Computed values

Crystal	Symmetry	Case	Method	Defect formation energy [eV]
Na₂AgAs	Cmcm, #63	neutral silver-site vacancy, at the Ag-rich extreme	r2SCAN+rVV10	1.23
Li3Mn3O8	R-3m	neutral O vacancy, O-rich	r2SCAN meta-GGA	0.33
CoTaO4	I41md	neutral O vacancy, O-rich	r2SCAN meta-GGA	3.17
Ti17Ru31Ge16	I-43m	neutral Ti vacancy, Ti-rich	r2SCAN meta-GGA	0.30
germanium ditelluride	I-42d, #122	neutral germanium-site vacancy, at the Ge-rich extreme	r2SCAN+rVV10	1.11
InGeTe	R-3m	neutral Te vacancy, Te-rich	r2SCAN+rVV10	1.92
In₂Ti₂Mo₂N₃	R-3m, #166	neutral indium-site vacancy, at the In-rich extreme	r2SCAN meta-GGA	0.65
Al₂GeS	I-42d, #122	neutral sulfur-site vacancy, at the S-rich extreme	HSE06 hybrid DFT	4.21
GaAl₃O₆	R3, #146	neutral gallium-site vacancy, at the Ga-rich extreme	r2SCAN meta-GGA	9.69
NbSbO₅	Cc, #9	neutral oxygen-site vacancy, at the O-rich extreme	r2SCAN meta-GGA	1.18
TlCuMgCdS₄	I-4, #82	neutral cadmium-site vacancy, at the Cd-rich extreme	r2SCAN+rVV10	2.85
BaBi₂S₄	R-3m, #166	neutral bismuth-site vacancy, at the Bi-rich extreme	r2SCAN+rVV10	3.25
MgAl₂TiO₆	R3, #146	neutral oxygen-site vacancy, at the O-rich extreme	r2SCAN+U	6.78
V2Si4O13	P1	neutral O vacancy, O-rich	r2SCAN meta-GGA	2.33
Sr₄Cd₂As₂Se₃	P-3m1, #164	neutral selenium-site vacancy, at the Se-rich extreme	r2SCAN+rVV10	5.18
VNiPt2	I4/mmm	neutral Pt vacancy, Pt-rich	r2SCAN meta-GGA	2.57
LiUN₂	I4₁/amd, #141	neutral nitrogen-site vacancy, at the N-rich extreme	r2SCAN meta-GGA	3.65
Ca₇Cd₂Se₃S₆	P-3m1, #164	neutral sulfur-site vacancy, at the S-rich extreme	r2SCAN+rVV10	5.45
TlBi3In7SbS18	Pm	neutral S vacancy, S-rich	HSE06+D3	0.96
HfNb₃C₃	I4₁32, #214	neutral carbon-site vacancy, at the C-rich extreme	r2SCAN meta-GGA	2.09
Li₇NbO₆	R3, #146	neutral oxygen-site vacancy, at the O-rich extreme	r2SCAN meta-GGA	6.87
ilmenite-type magnesium metagermanate	-	neutral oxygen-site vacancy, at the O-rich extreme	r2SCAN meta-GGA	5.41
CaLu2HfSe6	Cmcm	neutral Se vacancy, Se-rich	r2SCAN meta-GGA	4.61
Sc₂NiRu	Fm-3m, #225	neutral nickel-site vacancy, at the Ni-rich extreme	r2SCAN meta-GGA	1.51